{"formula": "Sr2PtGe", "sg": "Amm2", "case": "species: Ag Cu Ir Ni Pd Rh Zn", "xc": "r2SCAN+rVV10", "energy given off on taking up solid Ag [eV per Ag atom]": 0.21, "relative mass increase Δm/m0 for the first Ag uptake step [%]": 8.1, "driving force (−ΔE) for reaction with solid copper [eV per Cu atom]": 0.00, "relative mass increase Δm/m0 for the first Cu uptake step [%]": 3.6, "energy given off on taking up solid Ir [eV per Ir atom]": 0.42, "relative mass increase Δm/m0 for the first Ir uptake step [%]": 34.7}